First-principles data

* rhombohedral Ba₆Cu₅O₁₅ in R32: HSE06 hybrid DFT maximum site-projected spin moment 0.943 μB
* trigonal cesium hexafluoromanganate(IV) in P3̄m1, (0001) biaxial strain, ε = -2%: B1WC maximum site-projected spin moment 2.810 μB
* americium oxybromide, isolated sheet, +1.5% in-plane biaxial strain: DFT (PBEsol) maximum site-projected spin moment 5.322 μB, elastic strain energy 3.280 meV per atom, mean normal membrane stress (tension positive) 1.385 N/m
* CuCl2, sheet, +2.4% uniaxial strain in its plane, at right angles to a shortest lattice vector: DFT (PBEsol) maximum site-projected spin moment 0.462 μB, elastic strain energy 0.375 meV per atom, uniaxial stress as force per unit width (positive for tension) 0.215 N/m